r²SCAN predicts that (0001) cleavage with Hf replacing Ru atoms at the fracture plane in Ru [P63/mmc] (Hf areal density 3.95 nm⁻², i.e. 1 per 4 in-plane primitive cells, uncharged cell, interlayer spacing 2.13 Å at the cut) (remark: not checked against measurements) has a change in rigid work of separation per Hf atom relative to the pure crystal of -0.51 eV, a maximum traction under rigid separation of 36.6 GPa and a relative change in maximum cleavage stress compared with the pristine crystal of -7.7 %.